Calculated properties

r2SCAN+rVV10 run on MnCoSe₂ [No. 115] (remark: doubtful: it relaxed to a cell whose proportions differ from the given one's by over 8%) finished: mean atomic volume = 22.2 A^3/atom
r2SCAN+D3(BJ) run on CdI2-type silicon disulfide, shear strain of +2.25% between the [0001] and [112̄0] directions finished: computed minimum direct energy gap = 2.318 eV